Crystal	Functional	Remark	Φm,vac (separated metal slab) [eV]	Rigid work of separation [J/m²]
crystalline W3Zr on amorphous ZrO2 with 2 O/nm² between them	DFT (r2SCAN)	a learned potential made the glass	4.229	4.052